{"compound": "4H-SiC", "space_group": "P63mc", "system": "interstitial W, 4H polytype, charge +3, spin 1/2, about Cs symmetry, nucleus: C with 3 Si at 1.87 to 1.97 Å and 1 W at 1.98 Å, 1.98 Å from the atom with the most spin", "method": "r2SCAN on HSE06 geometries", "remark": "in a test radical the isotropic part was over 25% off the all-electron value", "A_iso(¹³C) [MHz]": 7.81, "anisotropic ¹³C HFC A_aniso (A∥ = A_iso + 2A_aniso) [MHz]": 13.5}
{"compound": "substitutional Cl impurity at a lattice site 5.2 Å beneath the (111) surface of Mo", "method": "BEEF-vdW on rescaled rev-vdW-DF2 geometries", "remark": "the same calculation in rev-vdW-DF2 missed its lab check on pure metals", "formation energy of substitutional Cl on the Mo site relative to HCl(g) − 1/2 H2(g) and Mo(s) [eV]": 4.30}
{"compound": "gaseous GaMe2(vinyl)⁺", "system": "doublet, cation of: dimethyl(vinyl)gallium", "method": "ωB97X-D3(BJ)", "Hirshfeld charge of the gallium atom [e]": 0.67, "least positive Hirshfeld group charge among the methyl ligands [e]": 0.02, "max. Hirshfeld charge on one Me ligand [e]": 0.27, "Hirshfeld charge on the vinyl group [e]": 0.05, "unpaired spin population on gallium from Hirshfeld analysis": 0.15, "lowest Hirshfeld spin population among the CH3 ligands": 0.06}
{"compound": "aqueous reaction Si(OH)3-NHSiH3 + F⁻ (Si–N cleavage, SiN_x cluster model)", "system": "1 further explicit water, etchant at 1 mol/L, associative path", "method": "r2SCAN-D4/SMD//B3LYP-D4", "remark": "this method missed its lab check; the change with temperature is unreliable; with so few waters the separated reactants lie too high, so the etchant seems too reactive; ωB97M-V's Si-N barriers are far below those from measured etch rates", "log10 of the Eyring rate constant per bond (s⁻¹) at 80 °C and 1 M etchant": 5.8}
{"compound": "Si-O bond cleavage in Si(CH3)3-OSi(CH3)3 by OH⁻ in aqueous solution", "system": "3 further explicit waters, etchant at 1 mol/L, associative path", "method": "r2SCAN-D4/SMD//B3LYP-D4", "remark": "this method missed its lab check", "free energy of the pre-reaction complex with respect to the isolated reactants at 25 °C [kJ/mol]": 29.8, "ΔG‡(TS1) vs. separated reactants (Si–O formation, 25 °C) [kJ/mol]": 84.3, "ΔG of the adduct intermediate with respect to the separate reactants at 25 °C [kJ/mol]": 81.3, "ΔG_TS2 relative to the free reactants (Si-O breaking, T = 25 °C) [kJ/mol]": 88.6, "Gibbs free energy of the product complex relative to the separated reactants at 25 °C [kJ/mol]": 14.4}
{"compound": "the gas-phase dissociation Si(NMe2)2(OEt) → Si(NMe2)2 + OEt", "method": "B2GP-PLYP-D3(BJ)//ωB97X-D3(BJ)", "remark": "not checked against measurements; a structure keeps a stray imaginary mode", "dissociation energy at 0 K [eV]": 2.93}
{"compound": "Ir adatom on free-standing single-layer 1H-MoS2 under 2% biaxial tensile strain, with one S vacancy in the top face and one in the bottom face as close as possible", "method": "HSE06+rVV10 on r2SCAN+rVV10 geometries", "remark": "not checked against measurements; leaving the opening costs more", "through-plane migration barrier across the sheet from the landing site [eV]": 0.59}
{"compound": "OH-terminated amorphous SiO2 (4.1 OH nm⁻²)", "system": "C atom (in C6H16HfN2; bonded to 2 H, N and C; one of 2 alike) of the adsorbed product of the step O-H* + O-Hf(NEtMe)3* → (O)2Hf(NEtMe)2* + HNEtMe (earlier: Hf(NEtMe)4 binds at O-H and loses NEtMe as HNEtMe), coverage 0.69 per nm²", "method": "PBEsol ΔSCF on r2SCAN+rVV10 geometries", "remark": "not checked against measurements; one small patch, and a learned potential made the glass; the surface is metastable, as it has a lower form; the product may have lower forms", "XPS chemical shift of C 1s vs. C bonded to 2 H, N and C in Hf(NEtMe)4(g) [eV]": 0.17}
{"compound": "the second intermediate in the aqueous cleavage of the Si-N bond of Si(OH)3-NH2 (a cluster model of silicon nitride) by NH2O⁻", "system": "3 further explicit waters, etchant at 1 mol/L, associative path; at this point: adduct", "method": "B3LYP-D4/C-PCM", "Si–N distance to the leaving group [Å]": 1.996}
{"compound": "amorphous InGaZnO4 quenched at 3 K/ps", "system": "O atom (bonded to 1 Ga and 2 Zn; 3.63 Å from the defect) at an O vacancy holding two H (charge +2; as one H on metal and a hydroxyl; the missing O was bonded to 3 In and 1 Zn; nearest metals In at 2.1 Å, In at 2.1 Å, In at 2.6 Å, Zn at 2.7 Å and Ga at 3.2 Å)", "method": "HSE06 on r2SCAN geometries", "remark": "such values missed their lab check; a learned potential made the glass", "¹⁷O quadrupolar coupling constant C_Q [MHz]": 5.19}
{"compound": "monoclinic HfO2 with a fluorinated (001) face carrying bridging fluorine at an areal density of 7.6 nm⁻²", "system": "surface O atom (bonded to 2 Hf, and to Si of the adsorbate; level with the adsorbate-free surface's top heavy atom) beside reacted SiMe3Cl (split into C3H9Si (on O) and Cl (on Hf)), coverage 0.95 per nm²", "method": "r2SCAN ΔSCF on r2SCAN+rVV10 geometries", "remark": "its lab check passed, but had no case like this; one of several forms of this termination; the surface is metastable, as it has a lower form; other products may be lower", "O 1s core-level binding energy (CLBE, from the surface's pre-adsorption vacuum level, aligned to one measured peak) [eV]": 537.05, "O 1s BE shift from the substrate signal [eV]": 0.61, "O 1s XPS shift due to initial-state effects, measured from the substrate's own peak [eV]": 0.12, "final-state term of ΔE_B(O 1s) relative to the substrate peak [eV]": 0.49}
{"compound": "clean cobalt (0001) surface", "system": "reaction MoO2Cl2 → MoO2Cl* + Cl* at a full inhibitor layer of aniline (bound by aniline → C6H6N* + ½ H2; 2.0 per nm²), 1.47 nm² cell, gas at 10 Pa", "method": "transition-state theory on optB88-vdW//r2SCAN+rVV10", "remark": "not checked against measurements; a higher saddle may lie on the way; from a constrained structure, not a true saddle; the inhibitors move aside, over an unknown barrier; the product can fall back, so it assumes a further step that takes 1 s; with estimated vibrations", "base-10 logarithm of the per-site net rate in s⁻¹ at 250 °C, assuming no competing reactions": 4.2, "base-10 logarithm of the per-site net rate in s⁻¹ at 400 °C, assuming no competing reactions": 4.2, "base-10 logarithm of the per-site net rate in s⁻¹ at 550 °C, assuming no competing reactions": 3.3}
{"compound": "hydroxylated (010) surface of β-Ga2O3 with terminal and bridging OH densities of 5.8 and 5.8 nm⁻², respectively", "system": "reaction O-H* + (O)2GaMe* → (O)3Ga* + CH4 (later ligand exchange; following O-H* + GaMe3 → O-GaMe2* + CH4 and then O-H* + O-GaMe2* → (O)2GaMe* + CH4; the grafted Ga is bonded to two O and two OH of the surface), 1.37 nm² cell", "method": "r2SCAN+rVV10", "zero-point energy correction to the activation energy [eV]": -0.14, "ΔZPE of reaction (to separated products) [eV]": -0.06}
{"compound": "Rh(acac) + NH3 → RhH(acac)(NH2) (oxidative addition, gas phase)", "system": "acac: acetylacetonate", "method": "ωB97X-D3(BJ)", "remark": "a ground state's spin is unsure", "activation entropy ΔS‡ at 298 K and 1 bar (triplet pathway, relative to isolated reactants) [J/(mol K)]": -139.1, "ZPE correction to ΔH‡ (triplet surface, relative to separated reactants) [kJ/mol]": -6.2}
{"compound": "(10-10) face of β-Si3N4, initially adsorbate-free, following HCl uptake of 2.3 molecules/nm²", "system": "reaction HCl(g) → HCl(surface, split or whole), 1.32 nm² cell", "method": "r2SCAN+rVV10", "remark": "not checked against measurements; a rebuilt layer, which a real surface needn't reach", "ΔE_r averaged over coverage from 0 to this value [eV]": -4.41, "mean reaction energy between 1.5 nm⁻² and this coverage [eV]": -4.48}
{"compound": "layered hexagonal (held flat) ZnO with Cd on 41.7% of the cation sites", "system": "stress-free, one quasi-random Zn28Cd20O48 cell", "method": "LDA", "remark": "the same calculation in HSE06 missed its lab check", "computed band gap (counting any defect levels) [eV]": 0.26}
{"compound": "HfO2/SiO2/Si(001) stack", "system": "interface 2, the first interface of SiO2 with HfO2", "method": "TASK", "remark": "one small model of the interface; the same calculation in HSE06 missed its lab check", "valence band offset, VBM of amorphous SiO2 minus VBM of amorphous HfO2 [eV]": -0.33, "conduction band offset (CBO) of amorphous HfO2 relative to amorphous SiO2, positive if the HfO2 CBM is higher [eV]": -2.85}
{"compound": "Al2O3/In-terminated InAs(001)", "system": "O atom (bonded to 2 Al at 1.72 to 1.74 Å with an angle of 126°; 5.6 Å into the amorphous Al2O3 from the interface) in a stack", "method": "HSE06 ΔSCF", "remark": "atoms' shifts narrowly missed their lab check; one small model of the interface", "O 1s core-level shift with respect to the mean binding energy in the a-Al2O3 interior [eV]": -1.05}
{"compound": "polar orthorhombic ZrO2 (space group 29) with cation-site Pb at 3.12% and compensating O vacancies on 1.56% of the O sublattice", "system": "stress-free, one quasi-random Zr31PbO63 cell", "method": "LDA", "remark": "not checked against measurements", "bulk modulus K (VRH) [GPa]": 208, "polycrystalline shear modulus in the Hill approximation [GPa]": 103}
{"compound": "a-InGaZnO (In:Ga:Zn = 3:1:1)", "system": "In atom (neighbours O at 2.06, 2.09, 2.14, 2.21 and 2.35 Å; nearest metal Ga at 2.92 Å; 2.71 Å from the defect) at an O vacancy (charge +1; the missing O was bonded to 3 In and 1 Zn; nearest metals In at 2.1 Å, In at 2.3 Å, Zn at 2.6 Å, In at 2.7 Å and Zn at 2.9 Å)", "method": "r²SCAN", "remark": "a learned potential made the glass; it may ionize in a larger cell; this form is never the stable one in HSE06", "s-like net spin within the atom's PAW radius [electrons]": 0.008, "p component of the local spin magnetization in the PAW sphere [electrons]": 0.001, "n_d↑ − n_d↓ in the atom's PAW sphere [electrons]": 0.001}
{"compound": "pristine NiAl(110)", "system": "surface Ni atom (bonded to 6 Al and 4 Ni, and to F of the adsorbate; 0.2 Å below the adsorbate-free surface's top heavy atom; one of 2 alike) beside reacted SF4 (split into S (on Al and Ni), 2 × F (on Al and Ni) and 2 × F (on Al)), coverage 1.08 per nm²", "method": "PBEsol ΔSCF on r2SCAN+rVV10 geometries", "remark": "its lab check passed, but had no case like this; other products may be lower", "Ni 2p3/2 core-electron binding energy (CEBE) from E_F on a scale anchored to one measured line [eV]": 852.30, "Ni 2p3/2 BE shift from the substrate signal [eV]": -0.58}
{"compound": "first transition state in the aqueous cleavage of the Si-O bond of Si(C3H7)(OH)2-OSiH3 (a cluster model of a low-k film or a silane's monolayer) by HF2⁻", "system": "3 further explicit waters, etchant at 1 mol/L, associative path; at this point: Si-F forms", "method": "ωB97M-V/SMD//B3LYP-D4", "Si–O(leaving group) Wiberg bond index": 0.63, "IAO net charge q(Si) of the central atom [e]": 1.78, "IAO atomic charge on the departing O atom [e]": -1.03, "WBI of the forming Si–F bond": 0.22}
{"compound": "aqueous cleavage of the In-O bond of In(OH)2(H2O)-OSi(OH)3 (a cluster model of a silicate of In) by water", "system": "3 further explicit waters, in pure water, hydrolysis", "method": "ωB97M-V/SMD//B3LYP-D4", "remark": "this method missed its lab check; the change with temperature is unreliable; the metal has fewer neighbors than in many solids, so may react far more easily than its film; the metal may hold too few waters; ωB97M-V's barriers on metals are below measured ones; forms with a further bridge, which can be much lower, were left out", "ΔG‡(80 °C, largest rise from reactants or any earlier minimum) [kJ/mol]": 29.5, "log10(k_Eyring/s⁻¹) per bond at 80 °C in pure water": 8.5, "ΔG‡(160 °C, largest rise from reactants or any earlier minimum) [kJ/mol]": 30.6, "log10(k_Eyring/s⁻¹) per bond at 160 °C in pure water": 9.3}
{"compound": "Si(001)-(2×1)-H surface with the in-plane lattice strained +3.0% from its unstrained value", "system": "reaction H* + H* → H2(g) (recombinative desorption) at the two atoms of one dimer (Si-H and Si-H), 2.51 nm² cell", "method": "transition-state theory on HSE06-D3(BJ)//r2SCAN+rVV10", "remark": "r2SCAN+rVV10 missed its lab check on barriers", "common logarithm of the reaction rate constant over the barrier (s⁻¹) at T = 400 °C": -5.8, "common logarithm of the reaction rate constant over the barrier (s⁻¹) at T = 600 °C": -1.4, "common logarithm of the reaction rate constant over the barrier (s⁻¹) at T = 800 °C": 1.4, "common logarithm of the reaction rate constant over the barrier (s⁻¹) at T = 1000 °C": 3.3}
{"compound": "cleavage of the Si–N bond of the silicon nitride cluster model SiH(OH)2-NHSiH3 by HF in aqueous solution", "system": "3 further explicit waters, etchant at 1 mol/L, associative path", "method": "ωB97M-V/SMD//B3LYP-D4", "remark": "this method missed its lab check; ωB97M-V's Si-N barriers are far below those from measured etch rates", "ΔG‡(25 °C, largest rise from reactants or any earlier minimum) [kJ/mol]": 47.4, "log10 of the Eyring rate constant per bond (s⁻¹) at 25 °C and 1 M etchant": 4.5, "log10 of the dilute-limit bimolecular TST rate constant per bond in M⁻¹ s⁻¹ at 25 °C": 4.5}
{"compound": "B1 LaTe", "method": "r2SCAN + Boltzmann transport with electron-phonon scattering", "remark": "this method missed its lab check; without dispersion, so weakly bound layers or chains may lie too far apart", "resistivity due to electron-phonon scattering at 295 K [μΩ-cm]": 28.6, "phonon-limited electron mean free path at 295 K, calculated as ρλ divided by the phonon-limited resistivity [nm]": 4.93}
{"compound": "tetragonal Hf0.5Zr0.5O2 (P42/nmc) whose cation sites are 6.25% Al and 6.25% Ga and whose O sites are 3.12% vacant for charge compensation", "system": "stress-free, one quasi-random Hf14Zr14Al2Ga2O62 cell", "method": "r2SCAN+rVV10", "remark": "the tetragonal cell is distorted, and is tetragonal only on average", "mean Z* of Al [e]": 3.17, "mean Z* of Hf [e]": 5.16, "mean Z* of Zr [e]": 5.26, "mean Z* of Ga [e]": 3.12, "mean Z* of O [e]": -2.56}
{"compound": "gaseous AlH3⁻", "system": "doublet, anion of: aluminium trihydride", "method": "ωB97X-D3(BJ)", "central atom–ligand distance d(Al–H) [Å]": 1.635, "bond angle ∠(H–Al–H) [°]": 112}
{"compound": "freestanding (-111)-oriented monoclinic HfO2 (P21/c) thin film with a thickness of 6 cation layers", "system": "bare, doped with 1 Ti for Hf per 44 Å² cell, dopants in the second cation layer", "method": "LDA on r2SCAN+rVV10 geometries", "remark": "the same calculation in r2SCAN+rVV10 missed its lab check", "energy change on moving Ti from the slab centre to this site (negative if favourable) [eV per Ti]": -0.003}
{"compound": "gas-phase ligand-exchange reaction MoO2Cl2 + BH3 → MoH(O)2Cl + BH2Cl", "method": "collision-limit rate theory on ωB97M-V//ωB97X-D3(BJ)", "remark": "not checked against measurements; no saddle was found, and the real rate may be far lower; a second search found a slower path, over a saddle", "log10 P_rxn per collision (upper limit, 100 °C, high-P limit)": -2.1, "log10 P_rxn per collision (upper limit, 200 °C, high-P limit)": -1.4, "log10 P_rxn per collision (upper limit, 300 °C, high-P limit)": -1.1, "log10 P_rxn per collision (upper limit, 400 °C, high-P limit)": -0.8}
{"compound": "aqueous-phase scission of the silicon–germanium bond in SiH(GeH3)(SiH3)-GeH3 (a molecular model for SiGe) by the HF2⁻ ion", "system": "3 further explicit waters, etchant at 1 mol/L, associative path", "method": "PBE0-D3(BJ)/SMD//B3LYP-D4", "remark": "this method missed its lab check; ωB97M-V's barriers for Ge and SiGe are far above those from measured etch rates", "ΔG‡(25 °C, largest rise from reactants or any earlier minimum) [kJ/mol]": 107.4, "log10 of the Eyring rate constant per bond (s⁻¹) at 25 °C and 1 M etchant": -6.0}
{"compound": "SrMoO3/t-PbTiO3 (P4mm)/SrMoO3 (001) junction with MoO2-terminated electrodes at zero bias (short circuit)", "system": "17 cation planes thick, ending in PbO, cubic perovskite SrMoO3 strained to fit the film, abrupt single-domain model", "method": "RPBE on r2SCAN+rVV10 geometries", "remark": "the same calculation in r2SCAN+rVV10 missed its lab check; sensitive to the k-mesh; carriers spilled into the film in r2SCAN+rVV10, so barriers and fields reflect a pinned band edge, not the interface; includes any change in the interface's bonding", "electron barrier with polarization pointing away from the electrode minus that with it pointing toward the electrode [eV]": 0.86}